Compound  Space group  System  Functional  Remark  Density of states N(E) averaged over approximately EF ± 0.4 eV [states/eV per atom]
Mo2AsS2  P-1, #2  neutral S on the As site, 30-atom cell  r2SCAN meta-GGA  -  0.304
V7Al  R-3m  -  HSE12s  -  0.913
TiMoSSe3  P-6m2, #187  Sb incorporated on the Ti sublattice, 1 in 6  GFN1-xTB (tight binding)  doubtful: it relaxed to a cell whose proportions differ from the given one's by over 8%  0.598
Pt2CuAl  P4/mmm, #123  Cd incorporated on the Al sublattice, 1 in 8  HSE06 hybrid DFT  -  0.179
Ta4RhCo  P4/mcc  Al substituting for Co, 1 in 4  r2SCAN+rVV10  -  0.813
SnGe3  Cmcm  neutral Sn vacancy, 32-atom cell  r2SCAN meta-GGA  -  0.154
ZrRhZnIn  F-43m, #216  neutral Rh-site vacancy, 32-atom cell  r2SCAN+SOC  -  0.389
ZrTaC2  R-3m, #166  -  DFT (PBEsol)  -  0.268